Calculated properties

Compound; Space group; Theory; Remark; Result
ErPt2Zn3; P6/mmm; PBEsol; doubtful: the run may have ended in a false, metastable or unconverged electronic or spin state; "density of states within about 0.2 eV of the Fermi level 3.231 states/eV per atom; spin polarisation near the Fermi level -87.50 %"
Cu4CdHgSn2Te8; Amm2; r2SCAN; -; "lattice constant a 8.858 Å; lattice constant b 8.844 Å; lattice constant c 12.37 Å; density 6.257 g/cm³; mean distance to the nearest neighbour 2.643 Å; shortest distance from Cu to its first shell of neighbours 2.579 Å"